perovskite YGaO3 (Pnma) by HSE06 (remark: with a line 75% as strong at 269 cm⁻¹) -> frequency of the strongest Raman line in HSE06 513 cm⁻¹